{"formula": "TiHfC2", "sg": "P4/mmm", "xc": "DFT-PBE", "average DOS within approximately ±0.2 eV of the Fermi level [states/eV per atom]": 0.146, "Hill shear modulus [GPa]": 177.1, "modulus of elasticity (Hill average) [GPa]": 426.1, "stiffness matrix element C11 [GPa]": 469.5, "stiffness matrix element C12 [GPa]": 140.2, "stiffness matrix element C13 [GPa]": 106.0}